Calculated properties

At the r2SCAN+rVV10 level, the removal of one surface atom as SiCl2(g) on clean (2×2) adatom-reconstructed Si(111) surface, with rest atoms, after uptake of 5.2 Cl atoms/nm² (lateral cell area of 1.53 nm²) (remark: not checked against measurements; a rebuilt layer, which a real surface needn't reach; an upper bound) shows a removal energy (at the easiest site found, with any ligands taken from the surface) of 3.60 eV.